Simulation summary

orthorhombic ZnAlPO (#29) by DFT-r2SCAN → volume 15.5 Å³/atom
tetragonal AuPd₄ intermetallic (#139) by DFT (LDA) (remark: without LO-TO splitting) → highest zone-center phonon frequency 210 cm-1
tetragonal Cs₂PbBr₂ClI (#107) by DFT-r2SCAN → volume 46.2 Å³/atom
monoclinic Mg₂Zn₂STe₃ (#8) by DFT-PBEsol → hole mass (harmonic mean over directions) 0.299 m_e, shear modulus (Hill average) 17.76 GPa, Young's modulus (Hill average) 47.25 GPa, Poisson's ratio (Hill average) 0.331, longitudinal speed of sound in a polycrystal 3.977 km/s
KCdAs (P4/nmm) by DFT-HSE06 → theoretical band gap 0.89 eV
BeZnTe2 (Pmc21) by DFT-r2SCAN (remark: without LO-TO splitting) → highest zone-center phonon frequency 464 cm-1
orthorhombic calcium magnesium rhodium oxide CaMgRh₂O₂ (#69) by DFT (LDA) → density of states within about 0.4 eV of the Fermi level 0.695 states/eV per atom
Ag5Cu (P4/mmm) by DFT-HSE06 → lowest optical phonon at the zone centre (negative if imaginary) 51.62 cm⁻¹
IrCu (Pm-3m) by HSE12 (remark: without LO-TO splitting) → highest zone-center phonon frequency 259 cm-1
tetragonal Ti₂RuZn intermetallic (#123) by DFT-HSE06 → theoretical band gap 0.00 eV
orthorhombic indium aluminum sulfide InAlS₃ (#36) by BEEF-vdW (remark: without LO-TO splitting) → highest zone-center phonon frequency 459 cm-1
cubic scandium nitride Sc₄N₃ (#221) by PET-MAD-S 1.6 (machine-learned potential) → shear modulus (Hill average) 145.1 GPa, Young's modulus (Hill average) 338.8 GPa, elastic constant C11 360.5 GPa, elastic constant C12 74.39 GPa, elastic constant C44 146.5 GPa, Poisson's ratio (Hill average) 0.167
tetragonal AlZn intermetallic (#141) by HISS → theoretical band gap 0.00 eV
Cd3HgTe4 (R3m) by DFT-HSE06 → lattice constant a 4.642 Å, lattice constant c 45.45 Å, density 6.157 g/cm³, mean distance to the nearest neighbour 2.841 Å, shortest distance from Cd to its first shell of neighbours 2.840 Å, longest distance from Cd to its first shell of neighbours 2.846 Å
trigonal Be₄Zn₄S₇Se (#156) by DFT-r2SCAN (remark: without LO-TO splitting) → highest zone-center phonon frequency 621 cm-1
monoclinic sodium chromium molybdenum oxide Na₃CrMo₂O₆ (#12) by DFT-PBEsol (remark: not the ground state) → shear modulus (Hill average) 79.77 GPa, Young's modulus (Hill average) 202.3 GPa, largest spin moment on one atom 2.257 μB, Poisson's ratio (Hill average) 0.268, longitudinal speed of sound in a polycrystal 6.729 km/s, transverse speed of sound in a polycrystal 3.788 km/s